formula; case; functional; remark; result
amorphous oxide of Ga and Zn in the atomic ratio 5:1; "O atom (bonded to 3 Ga; 3.07 Å from the defect) at an O vacancy with one H 3.9 Å away (charge +1; as H on metal; the missing O was bonded to 3 Ga; the metals nearest to the vacant site are Ga at 1.8 Å, Ga at 2.1 Å, Ga at 2.4 Å, Ga at 2.9 Å and Ga at 3.2 Å)"; r2SCAN; "such values missed their lab check; a learned potential made the glass"; "¹⁷O NMR quadrupolar coupling parameter C_Q 6.08 MHz; EFG asymmetry parameter η 0.08"
In-Ga-Zn oxide (amorphous, 1:4:1 metal atomic ratio); "O atom (bonded to 3 Ga; 2.82 Å from the defect) at an O vacancy (charge 0; the missing O was bonded to 1 In and 2 Ga; nearest metals In at 1.2 Å, Ga at 1.6 Å, Ga at 3.2 Å, Ga at 3.3 Å and Ga at 3.4 Å)"; LAK on r2SCAN geometries; "such values missed their lab check; a learned potential made the glass; includes a lasting rearrangement of the glass"; ¹⁷O NMR quadrupolar coupling parameter C_Q 5.48 MHz
amorphous In-Ga-Zn oxide (In:Ga:Zn = 1:2:1); "O atom (bonded to 2 In and 1 Zn; 3.49 Å from the defect) at an O vacancy (charge 0; the missing O was bonded to 2 In and 1 Ga; nearest metals Zn at 1.5 Å, Ga at 1.8 Å, In at 2.2 Å, In at 2.4 Å and In at 3.7 Å)"; HSE06 on r2SCAN geometries; "such values missed their lab check; a learned potential made the glass"; ¹⁷O NMR quadrupolar coupling parameter C_Q -4.09 MHz
amorphous Ga-Zn oxide (Ga:Zn = 1:2); "O atom (bonded to 2 Ga and 2 Zn; 3.27 Å from the defect) at an O vacancy (charge 0; the missing O was bonded to 2 Ga and 1 Zn; nearest metals Zn at 1.5 Å, Ga at 1.9 Å, Ga at 2.4 Å, Zn at 3.2 Å and Zn at 3.4 Å)"; HSE06 on r2SCAN geometries; "such values missed their lab check; a learned potential made the glass"; ¹⁷O NMR quadrupolar coupling parameter C_Q 3.17 MHz
amorphous oxide of In and Ga in the atomic ratio 2:1; "O atom (bonded to 3 In; 3.80 Å from the defect) at two interstitial H from a split H2 (charge 0; as one H on metal and a hydroxyl; the metals nearest to either H are In at 1.7 Å, Ga at 2.5 Å, In at 2.7 Å, In at 2.8 Å and In at 3.0 Å)"; HSE06 on r2SCAN geometries; "such values missed their lab check; a learned potential made the glass"; ¹⁷O NMR quadrupolar coupling parameter C_Q 2.84 MHz
amorphous In-Zn oxide (In:Zn = 1:3); "O atom (of a hydroxyl; neighbours Zn at 1.94 Å (which has 4 O), Zn at 2.14 Å (5 O), In at 2.45 Å (4 O); H at 0.977 Å; 0.98 Å from the defect) at interstitial H (charge -1; as a hydroxyl; nearest metals Zn at 2.4 Å, Zn at 2.9 Å, In at 2.9 Å, Zn at 2.9 Å and In at 3.0 Å)"; r2SCAN; "such values missed their lab check; a learned potential made the glass; it may ionize in a larger cell; metals trap two of the electrons, and in HSE06 such forms are almost never as stable as charge +1; includes a lasting rearrangement of the glass"; "¹⁷O NMR quadrupolar coupling parameter C_Q -5.81 MHz; EFG asymmetry parameter η 0.31"
In-Ga-Zn oxide (amorphous, 1:3:2 metal atomic ratio); "O atom (bonded to 1 In, 2 Ga and 1 Zn; 2.69 Å from the defect) at an O vacancy holding two H (charge +2; as one H on metal and a hydroxyl; the missing O was bonded to 1 Ga and 3 Zn; nearest metals Zn at 1.8 Å, Zn at 1.9 Å, Ga at 2.2 Å, Zn at 2.9 Å and Ga at 3.3 Å)"; HSE06 on r2SCAN geometries; "such values missed their lab check; a learned potential made the glass; the sign means little, as η is near 1"; ¹⁷O NMR quadrupolar coupling parameter C_Q -2.57 MHz
amorphous oxide of In and Zn in the atomic ratio 5:1; O atom (bonded to 4 In at 2.07 to 2.37 Å), quenched sample no. 4, free of defects; HSE06 on r2SCAN geometries; "such values missed their lab check; a learned potential made the glass"; ¹⁷O NMR quadrupolar coupling parameter C_Q 2.29 MHz
In-Ga-Zn oxide (amorphous, 3:2:1 metal atomic ratio); "O atom (bonded to 2 In and 2 Ga; to 1 In and 2 Ga without the defect; 3.98 Å from the defect) at an O vacancy (charge +2; the missing O was bonded to 1 In and 2 Ga; nearest metals In at 1.9 Å, Ga at 2.2 Å, Ga at 2.7 Å, Ga at 3.4 Å and Ga at 3.5 Å)"; LAK on r2SCAN geometries; "such values missed their lab check; a learned potential made the glass; includes a lasting rearrangement of the glass; the sign means little, as η is near 1"; ¹⁷O NMR quadrupolar coupling parameter C_Q -3.04 MHz
amorphous oxide of In and Zn in the atomic ratio 1:2; "O atom (bonded to 4 Zn; 3.51 Å from the defect) at an O vacancy with one H 2.5 Å away (charge -1; as H on metal; the missing O was bonded to 1 In and 3 Zn; the metals nearest to the vacant site are In at 1.6 Å, Zn at 1.8 Å, Zn at 1.8 Å, Zn at 2.1 Å and In at 3.4 Å)"; HSE06 on r2SCAN geometries; "such values missed their lab check; a learned potential made the glass; it may ionize in a larger cell; metals trap two of the electrons, and in HSE06 such forms are almost never as stable as charge +1"; ¹⁷O NMR quadrupolar coupling parameter C_Q -2.61 MHz
amorphous In-Zn oxide (In:Zn = 2:1); "O atom (bonded to 2 In and 1 Zn; 3.46 Å from the defect) at an O vacancy (charge +2; the missing O was bonded to 4 In; nearest metals In at 2.4 Å, In at 2.5 Å, In at 2.5 Å, In at 2.7 Å and Zn at 3.5 Å)"; HSE06 on r2SCAN geometries; "such values missed their lab check; a learned potential made the glass"; ¹⁷O NMR quadrupolar coupling parameter C_Q 5.52 MHz
amorphous oxide of In and Ga in the atomic ratio 1:5; "O atom (bonded to 1 In and 2 Ga; 3.53 Å from the defect) at interstitial H (charge -1; as a hydroxyl; nearest metals Ga at 2.2 Å, In at 2.6 Å, Ga at 2.8 Å, Ga at 2.8 Å and Ga at 3.1 Å)"; LAK on r2SCAN geometries; "such values missed their lab check; a learned potential made the glass; metals trap two of the electrons, and in HSE06 such forms are almost never as stable as charge +1; includes a lasting rearrangement of the glass; the sign means little, as η is near 1"; ¹⁷O NMR quadrupolar coupling parameter C_Q -2.35 MHz
amorphous oxide of In and Zn in the atomic ratio 1:5; "O atom (bonded to 3 Zn; to 4 Zn without the defect; 1.61 Å from the defect) at interstitial H (charge +1; as a hydroxyl; nearest metals Zn at 2.3 Å, Zn at 2.4 Å, Zn at 2.6 Å, Zn at 2.7 Å and Zn at 2.8 Å)"; LAK on r2SCAN geometries; "such values missed their lab check; a learned potential made the glass; includes a lasting rearrangement of the glass"; ¹⁷O NMR quadrupolar coupling parameter C_Q 2.66 MHz
In-Ga-Zn oxide (amorphous, 2:1:1 metal atomic ratio); "O atom (bonded to 2 In, 1 Ga and 1 Zn; 2.78 Å from the defect) at an O vacancy (charge +2; the missing O was bonded to 1 In and 2 Ga; nearest metals Ga at 1.7 Å, Ga at 2.2 Å, In at 2.3 Å, Zn at 3.1 Å and In at 3.3 Å)"; r2SCAN; "such values missed their lab check; a learned potential made the glass; includes a lasting rearrangement of the glass"; "¹⁷O NMR quadrupolar coupling parameter C_Q 2.23 MHz; EFG asymmetry parameter η 0.42"
amorphous In-Ga-Zn oxide (In:Ga:Zn = 2:1:2); "O atom (bonded to 2 In and 1 Ga; 3.49 Å from the defect) at an O vacancy (charge +2; the missing O was bonded to 2 In and 1 Zn; nearest metals In at 2.3 Å, Zn at 2.6 Å, Zn at 2.8 Å, In at 2.9 Å and Zn at 3.2 Å)"; LAK on r2SCAN geometries; "such values missed their lab check; a learned potential made the glass"; ¹⁷O NMR quadrupolar coupling parameter C_Q 5.04 MHz
amorphous oxide of Ga and Zn in the atomic ratio 2:1; "O atom (bonded to 2 Ga and 1 Zn; 2.86 Å from the defect) at interstitial H (charge +1; as a hydroxyl; nearest metals Zn at 2.4 Å, Ga at 2.4 Å, Ga at 2.6 Å, Zn at 2.6 Å and Ga at 2.8 Å)"; HSE06 on r2SCAN geometries; "such values missed their lab check; a learned potential made the glass; includes a lasting rearrangement of the glass"; ¹⁷O NMR quadrupolar coupling parameter C_Q 5.68 MHz
In-Ga-Zn oxide (amorphous, 4:1:1 metal atomic ratio); O atom (bonded to 2 In and 1 Zn at 1.98 to 2.13 Å), quenched sample no. 5, free of defects; r2SCAN; "such values missed their lab check; a learned potential made the glass"; "¹⁷O NMR quadrupolar coupling parameter C_Q 2.98 MHz; EFG asymmetry parameter η 0.77"
In-Ga-Zn oxide (amorphous, 10:1:1 metal atomic ratio); "O atom (bonded to 3 In and 1 Ga; 3.84 Å from the defect) at an O vacancy (charge 0; the missing O was bonded to 2 Ga and 1 Zn; nearest metals Ga at 1.5 Å, Ga at 1.7 Å, Zn at 2.1 Å, Ga at 3.2 Å and In at 3.5 Å)"; LAK on r2SCAN geometries; "such values missed their lab check; a learned potential made the glass; it may ionize in a larger cell; the sign means little, as η is near 1"; ¹⁷O NMR quadrupolar coupling parameter C_Q 2.24 MHz
amorphous Ga-Zn oxide (Ga:Zn = 1:1); "O atom (of a hydroxyl; neighbours Ga at 1.88 Å (which has 4 O), Zn at 1.99 Å (4 O); H at 0.985 Å; 0.99 Å from the defect) at interstitial H (charge -1; as a hydroxyl; nearest metals Zn at 2.4 Å, Ga at 2.5 Å, Ga at 2.6 Å, Zn at 2.6 Å and Ga at 2.9 Å)"; LAK on r2SCAN geometries; "such values missed their lab check; a learned potential made the glass; metals trap two of the electrons"; "¹⁷O NMR quadrupolar coupling parameter C_Q 6.51 MHz; EFG asymmetry parameter η 0.84"
non-crystalline InGaZnO4; "O atom (neighbours Ga at 1.83 Å (which has 4 O), Zn at 1.93 Å (4 O), Zn at 1.98 Å (5 O); 3.64 Å from the defect) at an O vacancy with one H 4.0 Å away (charge -1; as H on metal; the missing O was bonded to 1 In, 1 Ga and 1 Zn; the metals nearest to the vacant site are Ga at 1.4 Å, In at 1.7 Å, Zn at 2.2 Å, Zn at 3.3 Å and In at 3.5 Å)"; HSE06 on r2SCAN geometries; "such values missed their lab check; a learned potential made the glass; metals trap two of the electrons, and in HSE06 such forms are almost never as stable as charge +1"; "¹⁷O NMR quadrupolar coupling parameter C_Q 4.58 MHz; EFG asymmetry parameter η 0.39"
In-Ga-Zn oxide (amorphous, 1:1:4 metal atomic ratio); "O atom (bonded to 1 In, 1 Ga and 2 Zn; 3.83 Å from the defect) at an O vacancy (charge 0; the missing O was bonded to 2 Ga and 2 Zn; nearest metals Ga at 1.5 Å, Ga at 1.6 Å, Zn at 2.5 Å, Zn at 2.8 Å and Zn at 3.3 Å)"; HSE06 on r2SCAN geometries; "such values missed their lab check; a learned potential made the glass; includes a lasting rearrangement of the glass"; ¹⁷O NMR quadrupolar coupling parameter C_Q -3.52 MHz
In-Ga-Zn oxide (amorphous, 3:1:1 metal atomic ratio); "O atom (bonded to 1 In and 2 Ga; 3.44 Å from the defect) at interstitial H (charge +1; as a hydroxyl; nearest metals In at 2.5 Å, Ga at 2.6 Å, Zn at 2.6 Å, In at 2.6 Å and In at 2.7 Å)"; LAK on r2SCAN geometries; "such values missed their lab check; a learned potential made the glass"; ¹⁷O NMR quadrupolar coupling parameter C_Q 5.01 MHz
amorphous In-Ga-Zn oxide (In:Ga:Zn = 5:1:3); "O atom (bonded to 4 In; 2.83 Å from the defect) at interstitial H (charge -1; as a hydroxyl; nearest metals In at 2.5 Å, In at 2.5 Å, Zn at 2.5 Å, In at 2.6 Å and In at 2.7 Å)"; LAK on r2SCAN geometries; "such values missed their lab check; a learned potential made the glass; it may ionize in a larger cell; metals trap two of the electrons, and in HSE06 such forms are almost never as stable as charge +1; includes a lasting rearrangement of the glass; the sign means little, as η is near 1"; ¹⁷O NMR quadrupolar coupling parameter C_Q -1.06 MHz
amorphous oxide of In and Ga in the atomic ratio 1:1; "O atom (bonded to 2 In and 1 Ga; 2.83 Å from the defect) at an O vacancy with one H 2.6 Å away (charge -1; as H on metal; the missing O was bonded to 2 In and 1 Ga; the metals nearest to the vacant site are Ga at 1.6 Å, In at 1.9 Å, In at 2.0 Å, Ga at 3.6 Å and In at 3.7 Å)"; HSE06 on r2SCAN geometries; "such values missed their lab check; a learned potential made the glass; metals trap two of the electrons, and in HSE06 such forms are almost never as stable as charge +1"; ¹⁷O NMR quadrupolar coupling parameter C_Q 5.30 MHz
In-Ga-Zn oxide (amorphous, 2:3:1 metal atomic ratio); "O atom (bonded to 2 In and 1 Ga; 2.51 Å from the defect) at an O vacancy (charge +2; the missing O was bonded to 3 In and 1 Ga; nearest metals In at 2.4 Å, In at 2.4 Å, In at 2.5 Å, Ga at 2.6 Å and Ga at 2.6 Å)"; LAK on r2SCAN geometries; "such values missed their lab check; a learned potential made the glass; includes a lasting rearrangement of the glass"; ¹⁷O NMR quadrupolar coupling parameter C_Q 4.52 MHz
non-crystalline Ga2O3; "O atom (bonded to 4 Ga; 2.72 Å from the defect) at interstitial H (charge -1; as H on metal; nearest metals Ga at 1.6 Å, Ga at 2.0 Å, Ga at 2.7 Å, Ga at 2.9 Å and Ga at 2.9 Å)"; LAK on r2SCAN geometries; "such values missed their lab check; a learned potential made the glass; usually not the lowest form at this charge"; ¹⁷O NMR quadrupolar coupling parameter C_Q 2.74 MHz
amorphous oxide of In and Ga in the atomic ratio 3:1; "O atom (bonded to 3 In and 1 Ga; 2.60 Å from the defect) at an O vacancy holding one H (charge -1; as H on metal; the missing O was bonded to 3 In and 1 Ga; nearest metals Ga at 1.7 Å, In at 1.9 Å, In at 2.4 Å, In at 2.5 Å and In at 3.6 Å)"; LAK on r2SCAN geometries; "such values missed their lab check; a learned potential made the glass; it may ionize in a larger cell; metals trap two of the electrons, and in HSE06 such forms are almost never as stable as charge +1"; ¹⁷O NMR quadrupolar coupling parameter C_Q 1.73 MHz
amorphous oxide of In and Ga in the atomic ratio 1:2; "O atom (bonded to 1 In and 2 Ga; 3.49 Å from the defect) at an O vacancy (charge +2; the missing O was bonded to 1 In and 3 Ga; nearest metals Ga at 1.8 Å, Ga at 2.3 Å, In at 2.8 Å, Ga at 3.2 Å and Ga at 3.5 Å)"; LAK on r2SCAN geometries; "such values missed their lab check; a learned potential made the glass"; ¹⁷O NMR quadrupolar coupling parameter C_Q 3.97 MHz
In-Ga-Zn oxide (amorphous, 1:3:6 metal atomic ratio); "O atom (bonded to 1 Ga and 3 Zn; 2.46 Å from the defect) at an O vacancy with one H 4.0 Å away (charge -1; as H on metal; the missing O was bonded to 2 Ga and 2 Zn; the metals nearest to the vacant site are Ga at 1.3 Å, Zn at 1.8 Å, Zn at 2.0 Å, Zn at 3.1 Å and Ga at 3.6 Å)"; r2SCAN; "such values missed their lab check; a learned potential made the glass; metals trap two of the electrons, and in HSE06 such forms are almost never as stable as charge +1; includes a lasting rearrangement of the glass"; "¹⁷O NMR quadrupolar coupling parameter C_Q 1.12 MHz; EFG asymmetry parameter η 0.53"
In-Ga-Zn oxide (amorphous, 1:1:2 metal atomic ratio); "O atom (bonded to 1 In and 2 Ga; 3.09 Å from the defect) at an O vacancy holding one H (charge -1; as H on metal; the missing O was bonded to 2 Ga and 1 Zn; nearest metals Ga at 1.5 Å, Ga at 1.7 Å, Zn at 2.1 Å, Zn at 3.2 Å and Zn at 3.4 Å)"; r2SCAN; "such values missed their lab check; a learned potential made the glass; metals trap two of the electrons, and in HSE06 such forms are almost never as stable as charge +1"; "¹⁷O NMR quadrupolar coupling parameter C_Q 5.17 MHz; EFG asymmetry parameter η 0.59"
amorphous oxide of In and Zn in the atomic ratio 1:1; "O atom (bonded to 2 In and 2 Zn; 3.17 Å from the defect) at interstitial H (charge -1; as H on metal; nearest metals Zn at 1.6 Å, In at 2.0 Å, In at 2.7 Å, Zn at 2.7 Å and Zn at 2.8 Å)"; r2SCAN; "such values missed their lab check; a learned potential made the glass; usually not the lowest form at this charge; includes a lasting rearrangement of the glass"; "¹⁷O NMR quadrupolar coupling parameter C_Q -2.28 MHz; EFG asymmetry parameter η 0.78"
In-Ga-Zn oxide (amorphous, 2:1:3 metal atomic ratio); "O atom (bonded to 1 In, 1 Ga and 1 Zn; 3.34 Å from the defect) at an O vacancy (charge +2; the missing O was bonded to 2 In and 2 Zn; nearest metals In at 2.4 Å, In at 2.4 Å, Zn at 2.6 Å, Zn at 3.4 Å and Zn at 3.5 Å)"; r2SCAN; "such values missed their lab check; a learned potential made the glass"; "¹⁷O NMR quadrupolar coupling parameter C_Q 3.21 MHz; EFG asymmetry parameter η 0.48"